{"compound": "bismuth oxysulphide", "space_group": "C2/c", "method": "r2SCAN meta-GGA", "electron effective mass me* at 18° from a [m_0]": 0.21, "electron effective mass me* at 18° from the (001) normal [m_0]": 1.7, "electron effective mass along b [m_0]": 3.1}
{"compound": "FrClF3", "space_group": "I4/mmm", "method": "r2SCAN meta-GGA", "conduction-band effective mass parallel to the ab plane [m_0]": 2.9, "electron effective mass along c [m_0]": 32}
{"compound": "In3SiF7", "space_group": "Cm", "method": "r2SCAN+rVV10", "electron effective mass along b [m_0]": 0.63, "conduction-band effective mass along a [m_0]": 0.68, "electron effective mass perpendicular to the ab plane [m_0]": 2.1}
{"compound": "C40H32N2O2", "space_group": "C2", "method": "r2SCAN+rVV10", "electron effective mass me* at 4° from a [m_0]": 4.8, "electron effective mass along b [m_0]": 8.6, "electron effective mass me* at 4° from the (001) normal [m_0]": 30}